DFT results

O-site F in amorphous Ga-Zn mixed oxide ([Ga]:[Zn] = 1:2), parent site O, CN = 4: Ga (1.85 Å), Zn (1.97, 2.02, 2.12 Å) by HSE (remark: a learned potential made the glass; not checked against measurements; one site in one model) => transition level below conduction band (+1/-1) -0.19 eV
oxygen vacancy containing a single hydrogen atom, low-density amorphous InGaZnO₄, 4.75 g/cc, average over sites by HSE (remark: a learned potential made the glass; not checked against measurements; the RPA puts such levels lower in energy; some of its traps are shallow in r2SCAN, and may ionise in a larger cell) => transition level below conduction band (+1/-1) -0.32 eV, transition level below conduction band (+1/-1, after any downhill hop at each charge) -0.47 eV